First-principles data

TaW6, slab model of the (10-10) surface, parent-cubic {541} orientation, thickness of about 10 Å, with replacement of the outermost tungsten by molybdenum by EV93 => work function 3.89 eV
Ga6Mn5 (space group Immm), (001)-oriented surface, 11.8 Å thick film by HSE06 => work function 4.29 eV
Pd2Si (space group Fm-3m), (111)-oriented surface, 13.1 Å thick film by vdW-DF3-opt2 => work function 4.76 eV [experiment: Pd2Si (P-62m): work function 5.1 eV]
PtTa5 (space group C2/m), (110)-oriented surface, 6.3 Å thick film by HSE06 => work function 3.90 eV
Mg4PdZn2 (space group R-3m), (0001) surface, 7.2 Å film by HSE06 => work function 3.47 eV
LaZn4 (space group Cmcm), (110) surface, 5.3 Å film by HSE06 => work function 3.49 eV
La3InGe (space group Fmmm), (110) surface, 8.7 Å film by HSE06 => work function 3.03 eV
Se4SiY5 (space group I4/m), (100)-oriented surface, 18.1 Å thick film by HSE06 => work function 2.52 eV
GeLa2Ni2Si (space group P-6m2), (11-20)-oriented surface, 6.1 Å thick film by PBEsol => work function 3.48 eV
AlPt5 (space group C2/m), (100)-oriented surface, 17.2 Å thick film by r²SCAN+SOC => work function 5.36 eV
AuCuSn2 (space group R-3), (11-20)-oriented surface, 7.3 Å thick film by r²SCAN => work function 4.42 eV
TiIr2 (space group Cmmm), (010) surface, 5.9 Å film by SCAN+rVV10 => work function 5.31 eV
BiNiSn6 (space group C2/m), (110)-oriented surface, 10.3 Å thick film by LDA => work function 4.45 eV
Y3Pd2Zn (space group P-3m1), (10-10) surface, 8.5 Å film by r²SCAN => work function 3.27 eV
Nb2CuSi2 (space group Immm), (100) surface, 7.3 Å film by PBEsol => work function 4.33 eV
AgW5 (space group Cmmm), (010)-oriented surface, 13.9 Å thick film by r²SCAN => work function 4.33 eV
MnV3 (space group Fm-3m), (110)-oriented surface, 6.1 Å thick film by r²SCAN => work function 4.82 eV
Pd4Ag (space group Immm), (001) surface, 6.9 Å film by r²SCAN => work function 4.90 eV
As2In5P3 (space group R-3m), (11-20)-oriented surface, 7.8 Å thick film by HSE06 => work function 4.86 eV
Ta2W (space group I4/mmm), (001)-oriented surface, 4.9 Å thick film by HSE06 (remark: doubtful) => work function 3.53 eV
CoMo5Ta6 (space group Immm), (001)-oriented surface, 6.7 Å thick film by HSE06 => work function 4.92 eV
Cd5ZnO6 (space group C2/m), (010) surface, 4.9 Å film by r²SCAN (remark: doubtful) => work function 4.58 eV
B4CaV (space group P6/mmm), (11-20)-oriented surface, 4.5 Å thick film by BEEF-vdW => work function 3.83 eV
IrPtSi2Zr2 (space group Pmn21), (100)-oriented surface, 7.8 Å thick film by optB88-vdW => work function 4.64 eV
AgCa3Pd2 (space group P4/mmm), (110)-oriented surface, 10.0 Å thick film by HISS => work function 2.97 eV
AgAl2Co (space group I-4m2), (100)-oriented surface, 7.3 Å thick film by LDA => work function 4.37 eV
BaIn3Sr2, slab model of the (101) surface, parent-cubic {310} orientation, thickness of about 8 Å, with replacement of the outermost indium by gallium by r²SCAN => work function 2.90 eV
A15 W, (110)-oriented surface, 15.1 Å thick film by LDA => work function 4.53 eV [experiment: W (Im-3m): work function 5.1 eV (single crystal, (110) face, photoemission)]
AuCo3Sn2 (space group P-3m1), (10-10)-oriented surface, 7.5 Å thick film by r²SCAN => work function 4.61 eV
AuSc4Se3 (space group P2/c), (110)-oriented surface, 9.8 Å thick film by r²SCAN => work function 3.23 eV
Cu2NiTi (space group P4/nmm), (001)-oriented surface, 10.4 Å thick film by HSE06 => work function 4.72 eV
CaGa2Ge2Sr2 (space group Immm), (010)-oriented surface, 9.2 Å thick film by PBEsol => work function 3.33 eV